Computed values

| Crystal | Symmetry | Theory | ΔE_mix vs. R-3m In2Te3 and R-3m Sb2Te3 [meV atom⁻¹] |
|---|---|---|---|
| In1 Sb3 Te6 | Pm, No. 6 | rev-vdW-DF2 | 0.961 |